When the reaction O-Sn(NMe2)2(OH)* + H2O → O-Sn(NMe2)(OH)2* + HNMe2 (co-reactant's ligand exchange; following O-H* + Sn(NMe2)4 → O-Sn(NMe2)3* + HNMe2 and then O-Sn(NMe2)3* + H2O → O-Sn(NMe2)2(OH)* + HNMe2; the grafted Sn is bonded to one O of the surface) on α-cristobalite SiO2(101) with 4.9 single silanols per nm² (1.63 nm² cell) is calculated with rev-vdW-DF2//r²SCAN+rVV10 (remark: not checked against measurements), the initial-state adsorption energy ΔE_ads (negative if energetically favourable) is -0.79 eV, the ΔE from infinitely separated reactants to infinitely separated products is -0.15 eV, the ΔE (separated reactants → adsorbed products, before desorption) is -1.27 eV and the energy cost of releasing the product molecule from the surface into the gas phase is 1.12 eV.

We ran ωB97M-V//r²SCAN+rVV10 with a CCSD(T) cluster correction on the reaction BCl3(g) + H* → BCl2* + HCl(g) (exchange with a surface group; the two bonds swap partners) at a surface Sn atom next to Ge on H-terminated Ge(001)-(2×1) (slab model with a 2.56 nm² lateral cell) (remark: not checked against measurements) and found that its binding energy before reaction (negative if bound) is -0.36 eV, its reaction energy after desorption of the gaseous product, relative to the separated reactants is 0.49 eV, its reaction energy ΔE, separated reactants → adsorbed products (before desorption) is 0.27 eV and its E_des (product) is 0.22 eV.

We ran rev-vdW-DF2//r²SCAN+rVV10 on the reaction OH* + tBuOH → OtBu* + H2O (surface group's replacement) on hydroxylated In2O3 (bixbyite) (111), 3.4 bridging OH/nm^2 (slab model with a 1.78 nm² lateral cell) (remark: not checked against measurements) and found that its binding energy before reaction (negative if bound) is -1.14 eV.

When the reaction CoCp(CO)2 → Co(C5H5)(CO)* + CO (neutral ligand's displacement) on hydroxylated α-Al2O3(0001), with 15.3 bridging OH per nm² (1.37 nm² cell) is calculated with HSE06-D3(BJ)//r²SCAN+rVV10 (remark: not checked against measurements), the binding energy before reaction (negative if bound) is -0.87 eV, the reaction energy after desorption of the gaseous product, relative to the separated reactants is 0.77 eV, the reaction energy ΔE, separated reactants → adsorbed products (before desorption) is 0.56 eV and the E_des (product) is 0.21 eV.

When the ligand transfer F* + HCOOH → HCOO* + HF, which hands HCOO to a top Al atom (originally bonded to 6 F) on α-AlF3(01-12) at its sixfold site (1.92 nm² cell) is calculated with ωB97M-V//r²SCAN+rVV10 (remark: not checked against measurements), the initial-state adsorption energy E_ads (negative values indicate binding) is -2.10 eV and the ΔE_r from isolated reactants to desorbed products is -1.13 eV.

We ran HSE06-D3(BJ)//r²SCAN+rVV10 with a ωB97M-V cluster correction on the reaction GaCH3(g) + H* → GaH(CH3)* (insertion in a surface bond) at a surface Ge atom on (111) face of germanium capped with hydrogen atoms (slab model with a 1.25 nm² lateral cell) (remark: not checked against measurements) and found that its binding energy before reaction (negative if bound) is -0.37 eV and its ΔE_rxn from the separated reactants to the product is -1.36 eV.

When the ligand transfer O* + MoF6 → O-MoF5* + F*, which hands F to a top Ti atom (originally bonded to 5 O) on bare rutile TiO2(110) (1.15 nm² cell) is calculated with r²SCAN+rVV10 (remark: not checked against measurements; its electronic state is in doubt; sensitive to the slab's thickness), the initial-state adsorption energy E_ads (negative values indicate binding) is -0.83 eV.

When the etch step (*C)3Si• + CH3F(g) → (*C)3SiF + CH3(g) (the dangling bond taking F from CH3F) on H-terminated 4H-SiC(0001) (one H per surface Si atom) (simulation box with 0.98 nm² in-plane area) is calculated with HSE06-D3(BJ)//r²SCAN+rVV10 with a ωB97M-V cluster correction (remark: not checked against measurements; on the hexagonally stacked one of this polytype's two terraces), the binding energy of the reactant to the surface (negative if bound) is -0.11 eV, the relative energy of the separated products (separated reactants = 0) is -1.89 eV, the energy of the adsorbed products relative to the separated reactants is -2.02 eV and the energy required to desorb the volatile reaction product is 0.13 eV.

We ran RPBE//r²SCAN+rVV10 on the etch step CHF3(g) → CHF2 (on 1 As) + F (on 1 Ga) (CHF3 breaking its C-F bond) on bare (110) surface of In0.5Ga0.5As (simulation box with 1.46 nm² in-plane area) (remark: not checked against measurements; the alloy is an ordered stand-in) and found that its binding energy of the reactant to the surface (negative if bound) is 0.11 eV and its reaction energy ΔE_r (product relative to isolated reactants) is -0.12 eV.

When the etch step CF4(g) → CF3 (on 1 Si) + F (on 1 Si), with the surface's Si-Si parted (CF4 breaking its C-F bond) on bare silicon (111) surface, 2×2 adatom–rest-atom reconstruction (periodic surface cell, 1.54 nm² in area) is calculated with rev-vdW-DF2//r²SCAN+rVV10 (remark: not checked against measurements), the initial-state adsorption energy E_ads (negative values indicate binding) is -0.19 eV, the ΔE from the separated reactants to the product is -1.99 eV and the reaction energy of the same dissociation from separated reactants to the lowest-energy product found (bonding may differ from the equation) is -2.87 eV.

When the etch step (*N)3SiF + HF(g) → (*N)2SiF2 + *NH (HF breaking the Si-N back bond, with a neighbouring group of the surface as the proton's relay) on amorphous Si3N4 functionalized with NH2 (4.3/nm²) and NH (4.3/nm²) (reacting Si: initial d(Si-F) = 1.60 Å, d(Si-N) = 1.73, 1.76, 1.78 Å, 1.78 Å bond broken, 1.16 nm² supercell) is calculated with rev-vdW-DF2//r²SCAN+rVV10 (remark: not checked against measurements; one patch of a glass that a learned potential made; one site of one small amorphous model; the surface is metastable, as it has a lower form), the binding energy of the reactant to the surface (negative if bound) is -0.81 eV.

We ran ωB97M-V//r²SCAN+rVV10 on the reaction NH3(g) → NH2* + H* (dissociative adsorption; NH2 goes to the In atom and H to the N atom) at two bonded surface atoms (bare In and bare N) on clean GaN(10-10) (1.32 nm² cell) (remark: not checked against measurements) and found that its binding energy before reaction (negative if bound) is -1.70 eV and its ΔE_rxn from the separated reactants to the product is -2.18 eV.